We ran DFT (PBEsol) on Be1 Hg1 S4 Zn2 in R3m and found that its elastic tensor component C13 is 50.40 GPa, its elastic tensor component C33 is 157.2 GPa, its elastic tensor component C44 is 26.77 GPa, its Poisson's ratio (Hill) is 0.323, its polycrystalline P-wave velocity is 4.772 km/s and its speed of sound (shear waves, polycrystal) is 2.439 km/s.